DFT results

Formula & Space group & Functional & Remark & Total magnetic moment per atom [μB per atom] \\
\hline
Ba6Ge14Si9TeO54 & P3 & DFT (r2SCAN) & - & 0.0 \\
Ba3Ca2N6Si2 & C2/c, #15 & DFT (r2SCAN) & - & 0.0 \\
Ni2Y5 & C2/c, #15 & DFT (r2SCAN) & - & 0.0 \\
Zr10C9 & C2/c & DFT (r2SCAN) & - & 0.0 \\
Ba2IrPd & P-3m1, #164 & DFT (r2SCAN) & - & 0.0 \\
Ga13Tb4 & P2/m, #10 & DFT (r2SCAN) & 4f moments left out & 0.0 \\
CsPd9Te4 & I4/mcm & DFT (r2SCAN) & - & 0.0 \\
Bi2Pt3Te4 & P-3m1, #164 & r²SCAN+D4 & - & 0.0 \\
Fe2Zn & C2/m, #12 & DFT (r2SCAN) & - & 1.8 \\
Ag2PtS & Cmcm, #63 & DFT (r2SCAN) & - & 0.0 \\
AtLiMg26Se26 & F-43m, #216 & HSEsol & - & 0.0 \\
CrO6Sr2W & C2/m, #12 & hybrid DFT (HSE06) & the magnetic order is undecided & 0.2 \\
AlCaRu & Imma, #74 & DFT (r2SCAN) & - & 0.3 \\
AgBi12In19O48 & P1, #1 & r²SCANh & - & 0.0 \\
Al8Ni6Pt4TiZn & I4/mmm, #139 & DFT (PBEsol) & - & 0.0 \\
KCuIr2O6 & P-31m & DFT (r2SCAN) & the magnetic order is undecided & 0.4 \\
GeSbTe2I & P321 & r²SCAN+rVV10 & - & 0.0 \\
Be3VN3 & P-6m2 & DFT (r2SCAN) & - & 0.0 \\
Cu2La2SeTe3 & P-1, #2 & DFT (r2SCAN) & - & 0.0 \\
N2Ti3 & Pbcn, #60 & DFT (r2SCAN) & - & 0.0 \\
Al4Ge3O12 & P2/m, #10 & DFT (r2SCAN) & - & 0.0 \\
NbPt5Si & P4/mmm, #123 & r²SCAN+rVV10 & - & 0.0 \\
AlLa3O6 & Cmc21, #36 & hybrid DFT (HSE06) & - & 0.0 \\
L12 LuPd3 & - & r²SCAN+rVV10 & - & 0.0 \\